P substituting for Al at the coincidence interface of Al3Sc(111) with Ta-terminated WC-type TaN(0001), most stable site, one solute atom per 0.87 nm², matched at 1:4 surface cells, rotated by 0°, TaN strained by -1.6% and -1.6% by r2SCAN (remark: an idealized interface, with no sites tried inside the TaN) → shortest P-Ta distance from the solute 2.61 Å, shortest P-Al distance from the solute 2.81 Å, shortest P-Sc distance from the solute 2.83 Å, shortest P-N distance from the solute 3.52 Å, Voronoi volume of the P solute 17.3 Å³